Formula; Symmetry; Case; Theory; Remark; Result
β-GaSe; P63/mmc; Na substituting for Se, 1 in 16; SevenNet-l3i5+D3(BJ) (machine-learned potential); -; substitution energy 0.92 eV
AlCu2Ca(10-10); P6_3/mmc; slab thickness = 10.9 Å; DFT-PBEsol; -; surface energy 1.45 J/m²
RhCo4Ga5; P4/mmm; neutral Ga vacancy (site 3 of 3), 40-atom cell, from the pure elements; DFT-PBEsol; -; formation energy 1.99 eV
Co4Ir(101); I4/mmm; slab thickness = 7.6 Å; DFT (LDA); doubtful: it includes the strain energy of another functional's geometry; surface energy 3.45 J/m²